CsCl-type cobalt monosilicide (110), terminated by CoSi over CoSi by r²SCAN -> surface energy per unit area 1.02 J/m^2